Calculated properties

Compound  Functional  Maximum first-shell bond length around silicon [Å]
MnP-type PtSi  DFT (PBEsol)  2.858